When Cu₅CsSe₃ in Pmma is calculated with DFT (r2SCAN), the shear modulus is 12.8 GPa, the Young's modulus is 34.1 GPa, the Poisson ratio is 0.33, the density is 6.16 g/cm³, the hydrostatic bulk modulus is 33.3 GPa and the universal anisotropy index is 1.5.
We ran DFT (r2SCAN) on leucophanite (BeCaNaSi₂O₆F) and found that its shear modulus is 57.2 GPa, its Young's modulus is 145 GPa, its Poisson ratio is 0.26, its density is 2.98 g/cm³, its hydrostatic bulk modulus is 97.4 GPa and its universal anisotropy index is 0.66. As measured, it has a density of 2.96 g/cm³ (leucophane, single crystal).
We ran r2SCAN+U on MgCo₄P₈O₂₈ in P1 and found that its elastic constant (C24) is 2.0 GPa, its elastic constant (C25) is 6.8 GPa, its elastic constant (C26) is 10.4 GPa, its elastic constant (C34) is 8.3 GPa, its elastic constant (C35) is 12.2 GPa and its elastic constant (C36) is 10.3 GPa.
When MoVCrO₇ in P-1 is calculated with r2SCAN+U, the electron density of states mass is 8.7 m_e, the effective density of conduction states at 300 K is 6.4e+20 per cm³, the distance to the next conduction band of its spin is 0.01 eV, the hole mass is 13 m_e, the hole density of states mass is 7.0 m_e and the effective density of valence states at 300 K is 4.7e+20 per cm³.